According to r2SCAN meta-GGA, an O atom (bonded to 2 In and 2 Zn; 2.71 Å from the defect) at interstitial H (charge -1; as H on metal; nearest metals Zn at 1.6 Å, Zn at 2.0 Å, In at 2.7 Å, Ga at 2.8 Å and Zn at 3.1 Å) in a-InGaZnO4 cooled at a rate of 270 × 10¹² K/s (remark: not checked against measurements; a learned potential made the glass; usually not the lowest form at this charge; includes a lasting rearrangement of the glass; without the cell's charged background, about 0.2 eV higher per unit of positive charge; with the core hole its sign may differ) has a ΔEB(O 1s, initial state) with respect to the pristine-film O average of -0.34 eV and an initial-state O 1s core-level shift (CLS) from the same atom's binding energy in the pristine structure of -0.07 eV.